DFT results

Within TM, trigonal Hf6N2O (P-31m) is found to have an E_f of -1.51 eV per atom.